First-principles data

Task: estimate the rev-vdW-DF2 result for SiHI2 adsorbed on Mo/Si-terminated tetragonal MoSi2(110) (remark: some starts fell apart, so it may be short-lived).
Answer: d_min(I–Mo), adsorbate I to surface Mo 2.88 angstrom, d_min(Si–Mo), adsorbate Si to surface Mo 2.47 angstrom, shortest Si_ads–Si_surf distance 2.82 angstrom, length of the longest I-Si bond within the adsorbed species 2.81 angstrom and d_Si–H of the adsorbed species 1.51 angstrom

Q: What does rev-vdW-DF2 give for SiI3(ads) on Mo(321) (remark: some starts fell apart, so it may be short-lived)?
A: The d_min(I–Mo), adsorbate I to surface Mo is 2.82 angstrom and the length of the longest I-Si bond within the adsorbed species is 2.86 angstrom.